Computed values

O interstitial near the amorphous ZrO2/amorphous Al2O3 interface, distance to interface 1 = 0.9 Å, in a-Al2O3, local coordination 2 Al + 1 Zr at q = +2, 3 Al at q = -2 by HISS (remark: one site in one model; a metastable level in HSE06; the defect moves or rebonds away from this site; its depth differs with its charge; the same calculation in HSE06 missed its lab check) => transition level above valence band of amorphous ZrO2 (0/-1) 3.88 eV
missing O atom near the interface of amorphous ZrO2 with amorphous SiO2, 1.2 Å from interface 1 on the amorphous ZrO2 side by r2SCAN meta-GGA (remark: one site in one model; a metastable level in HSE06; the glass itself may hold the carrier; the same calculation in HSE06 missed its lab check) => transition level above valence band of amorphous ZrO2 (+1/0) 3.03 eV